DFT-r2SCAN gives intermetallic Zr₂V₃Al (space group R3̄m, #166) a volume of 17.5 Å³/atom.

DFT-r2SCAN predicts that strontium chromium nitride (Sr₆CrN₅) (space group P6₃/mcm, #193) has a volume of 20.8 Å³/atom.

r²SCAN+rVV10 predicts that C16H17AlBrNS (space group P-1) has a volume of 10.3 Å³/atom.

DFT-r2SCAN predicts that Ti₂Ni₂IrPtAl₂ (space group P4̄m2, #115) has a volume of 13.7 Å³/atom.

r²SCAN+rVV10 predicts that BiAtCl2 (space group C2/m) has a volume of 35.9 Å³/atom.

DFT-r2SCAN gives intermetallic Y₄Pd₃Ag (space group Pmm2, #25) a volume of 22.9 Å³/atom.

DFT-r2SCAN gives zirconium copper carbide (Zr₃Cu₃C) (space group Fd3̄m, #227) a volume of 15.2 Å³/atom.

DFT-r2SCAN predicts that intermetallic Cu₅Zn₂Al₂ (space group C2/m, #12) has a volume of 12.5 Å³/atom.